H-covered GaP(001), 2×2 reconstructed, neutral Te atom on P's site, one H atom per surface dimer, 1.18 nm² supercell / r²SCAN+rVV10 (remark: the dopant has lost some of that site's bonds) / mean length of the Te atom's bonds to the host (in the top atomic layer (a threefold site next to one anion)) 2.61 Å